Computed values

[WC] hexagonal Cd2Mn3O8 [P63mc], neutral vacancy on the O sublattice (next to 1 Cd and 3 Mn), 26 atoms per supercell: total spin moment per cell = 18 μB, largest on-site spin moment = 2.780 μB
[PET-OMat-S (machine-learned potential)] FePtPdNi [Pmmm]: Voigt–Reuss–Hill shear modulus = 84.32 GPa, E_VRH = 211.0 GPa, Hill-averaged Poisson ratio = 0.251
[PET-OMAD-S (machine-learned potential)] triclinic AlIn3Ga2Sb6 [P1]: volume = 31.5 Å³ per atom
[PET-MAD-S 1.6 (machine-learned potential)] fluorite-type NiSi2, Sn replacing Si, 1 of 16 replaced: substitution energy = 1.56 eV